With DFT-PBEsol, we obtain for a neutral Sb vacancy (site 2 of 2) in triclinic Bi₂Sb₂Te₅Se [P1, no. 1] (30-atom cell, from the pure elements) (remark: doubtful: it includes the strain energy of another functional's geometry) a formation energy of 2.21 eV.